{"compound": "W2GeSi3(010) surface", "space_group": "Amm2, orthorhombic", "system": "4.6 Å film", "method": "PBEsol", "mean nearest-neighbor separation [Å]": 2.550, "film thickness measured between the outermost atomic centers [Å]": 3.055, "shortest interatomic distance [Å]": 2.522}